TaTi$_4$N$_5$ [I4/m] by r2SCAN -> electrical resistivity due to phonon scattering at 300 K in the direction of highest conductivity, calculated with r²SCAN 19.97 μΩ cm, r2SCAN electrical resistivity anisotropy ratio (max/min) 1.31, Ziman resistivity ρ$_e$-ph at T = 77 K (r²SCAN) 2.46 μΩ cm, temperature coefficient of resistivity (TCR) due to electron-phonon scattering at 300 K, calculated with r2SCAN 0.406 % per K, r2SCAN Drude scattering time τ at 300 K 3.9 fs, unscreened plasma frequency ω$_p$ from the r²SCAN functional 7.26 eV